crystal, space group, system, theory, surface energy [J m⁻²]
Ni2Cu5(100), "C2/m, No. 12", 12.3 Å film, DFT (PBEsol), 2.1